First-principles data

formula  space group  case  theory  remark  result
ZrBeSi  P63/mmc  r2SCAN structure  PBEsol + Boltzmann transport with a constant mean free path  the same calculation in r2SCAN missed its lab check  apparent carrier density 1/(e·abs(⟨R_H⟩)) at 295 K 0.567 ×10²² cm⁻³; μ_H/λ at 295 K (mean free path λ in nm) 2.67 cm²/Vs
a parallel bilayer of GaSe-type AlS on H-MoTe2 in AbA AbbA stacking  -  sites lettered from the bottom, anions in capitals, strained to a common lattice  rev-vdW-DF2  not checked against measurements; sensitive to the choice of valence shells  energy relative to AbA BccB stacking 70.16 meV per unit cell; perpendicular distance between facing atomic planes of neighbouring layers 3.941 Å
[Co(H2O)6]²⁺(aq) + NH2OH(aq) ⇌ [Co(NH2OH)(H2O)5]²⁺(aq) + H2O  -  ligand, in any protonation state: hydroxylamine  PBE0-D3(BJ)/SMD//B3LYP-D4 with no outer waters  the same calculation in ωB97M-V/SMD missed its lab check; the method's mean absolute error on like measurements is 8.8 log units  log₁₀ K_bind (25 °C) 1.7
substitutional Mg at the Si site 4.2 Å below the Si-terminated (011) surface of MnP-type RhSi  -  lattice parameters b < a < c  rev-vdW-DF2  this method missed its lab check on pure metals  substitution energy of Mg for Si relative to bulk Mg and bulk Si 1.49 eV
a-InZnO (In:Zn = 1:5)  -  Zn atom (bonded to 5 O; 2.89 Å from the defect) at interstitial H (charge -1; as a hydroxyl; nearest metals Zn at 2.3 Å, Zn at 2.3 Å, Zn at 2.6 Å, Zn at 2.7 Å and Zn at 2.9 Å)  HSE06 on r2SCAN geometries  such values missed their lab check; a learned potential made the glass; it may ionize in a larger cell; metals trap two of the electrons, and in HSE06 such forms are almost never as stable as charge +1  C_Q (e²qQ/h) of ⁶⁷Zn -20.4 MHz
β-Si3N4(0001) with 6.0 F and 6.0 NH per nm²  -  surface N atom (bonded to 3 Si; 1.1 Å below the surface's top heavy atom; one of 3 alike)  r2SCAN ΔSCF on r2SCAN+rVV10 geometries  its lab check passed, but had no case like this  vacuum-referenced N 1s core-level binding energy calibrated against one experimental peak 402.82 eV; N 1s core-level shift with respect to the substrate line 0.11 eV; initial-state part of BE(N 1s) − BE(substrate N 1s) -0.10 eV; core-hole screening contribution to the N 1s BE shift relative to the substrate signal 0.21 eV
an adlayer of CHC on Rh(211)  -  1.07 nm² cell  optB88-vdW//rev-vdW-DF2  the surface itself rearranges  adlayer formation energy per adsorbate at 8.4/nm², with gaseous CH4 and H2 as reference states 2.55 eV; adlayer formation energy per adsorbate at 9.4/nm², with gaseous CH4 and H2 as reference states 2.67 eV; adlayer formation energy per adsorbate at 11.2/nm², with gaseous CH4 and H2 as reference states 3.03 eV
the gas-phase dissociative ionization e⁻ + TiOI → TiI⁺ + O + 2 e⁻  -  -  B2GP-PLYP-D3(BJ)//ωB97X-D3(BJ)  not checked against measurements  thermochemical threshold E_th(0 K) 14.01 eV